{"compound": "TiN (titanium mononitride)", "space_group": "Fm-3m, no. 225", "system": "suspended (100)-oriented film, 0.64 nm in thickness,, 3 atomic layers, with 5.6 Cl atoms/nm² adsorbed in an ordered layer on the top face", "method": "r2SCAN", "remark": "this method missed its lab check on elements' work functions", "work function (mean of the top and bottom faces) [eV]": 4.23}
{"compound": "adlayer of iPr-dad on Co/Si-terminated CoSi2(110)", "system": "1.62 nm² cell, iPr-dad: 1,4-diisopropyl-1,4-diazabutadiene", "method": "rev-vdW-DF2", "remark": "a forced packing, past saturation", "work function (3.1 per nm²) [eV]": 3.27, "mean Bader charge per adsorbate (3.1 per nm²) [e]": -1.50}
{"compound": "Cu (111), bare", "system": "inhibitor layer of 1,2-ethanedithiol (bound by ethanedithiol → C2H5S2* + ½ H2), 1.48 nm² cell, 0.7 molecules per nm²", "method": "r2SCAN+rVV10", "work function [eV]": 4.21}
{"compound": "NiAl (nickel monoaluminide)", "space_group": "Pm-3m, no. 221", "system": "suspended (110)-oriented film, 1.82 nm in thickness,, 9 atomic layers, with 8.6 H atoms/nm² adsorbed in an ordered layer on the top face", "method": "RPBE on rescaled r2SCAN geometries", "remark": "this method missed its lab check on elements' work functions", "work function (mean of the top and bottom faces) [eV]": 4.44}
{"compound": "Ru (0001), bare", "system": "full inhibitor layer of pyridine (bound by pyridine → pyridine*), 1.57 nm² cell, 2.5 molecules per nm²", "method": "r2SCAN+rVV10", "work function [eV]": 3.74}
{"compound": "CH3 on Mo(110)", "system": "1.12 nm² cell", "method": "rev-vdW-DF2", "work function (0.9 per nm²) [eV]": 4.57, "mean Bader charge per adsorbate (0.9 per nm²) [e]": -0.51, "work function (3.6 per nm²) [eV]": 3.90, "mean Bader charge per adsorbate (3.6 per nm²) [e]": -0.54, "work function (5.3 per nm²) [eV]": 3.56, "mean Bader charge per adsorbate (5.3 per nm²) [e]": -0.54}
{"compound": "Al (aluminum)", "space_group": "Fm-3m, no. 225", "system": "suspended (111)-oriented film, 0.69 nm in thickness,, 3 atomic layers, with 7.3 F atoms/nm² adsorbed in an ordered layer on the top face", "method": "RPBE on rescaled r2SCAN geometries", "remark": "this method missed its lab check on elements' work functions; partly reconstructed from the ideal cut", "work function (mean of the top and bottom faces) [eV]": 4.20}
{"compound": "layer of adsorbed C2H5 on aluminum-terminated RuAl (100)", "system": "1.07 nm² cell", "method": "rev-vdW-DF2", "work function (8.4 per nm²) [eV]": 4.68, "mean Bader charge per adsorbate (8.4 per nm²) [e]": -0.71, "work function (9.3 per nm²) [eV]": 4.73, "mean Bader charge per adsorbate (9.3 per nm²) [e]": -0.71}
{"compound": "originally adsorbate-free NiSi(010) (space group setting Pnma, shortest cell edge b) after an uptake of 10.6 H atoms/nm²", "system": "1.13 nm² cell", "method": "RPBE//r2SCAN+rVV10", "remark": "a rebuilt layer, which a real surface needn't reach; the starting surface has a lower form", "work function [eV]": 4.63, "change in work function from the unmodified surface [eV]": 0.09}
{"compound": "pseudomorphically strained Fe thin film on an adsorbate-free MgO(100) substrate", "system": "1 monolayer", "method": "r2SCAN+rVV10", "work function [eV]": 4.08, "shortest distance from the first layer to substrate O [Å]": 2.12, "Bader charge per atom of the first layer [e]": -0.04, "magnitude of the top layer's Hirshfeld spin moment per atom [μB]": 3.42, "top layer's d-band centre relative to the Fermi level [eV]": -1.60}
{"compound": "an adlayer of atomic O on Si-terminated C49-TiSi2(021) (axes a < c < b)", "system": "1.36 nm² cell", "method": "rev-vdW-DF2", "remark": "the surface itself rearranges; lies above a mixture of thinner and denser layers in rev-vdW-DF2; may be far too high, as forms that rebuild the surface were set aside", "work function (13.3 per nm²) [eV]": 5.53, "mean Bader charge per adsorbate (13.3 per nm²) [e]": -1.52}
{"compound": "W adatoms on W(110)", "system": "1.14 nm² cell", "method": "rev-vdW-DF2", "remark": "lies above a mixture of thinner and denser layers in rev-vdW-DF2", "work function (3.5 per nm²) [eV]": 4.25, "mean Bader charge per adsorbate (3.5 per nm²) [e]": -0.09, "work function (5.3 per nm²) [eV]": 4.28, "mean Bader charge per adsorbate (5.3 per nm²) [e]": -0.11, "work function (7.0 per nm²) [eV]": 4.62, "mean Bader charge per adsorbate (7.0 per nm²) [e]": -0.11}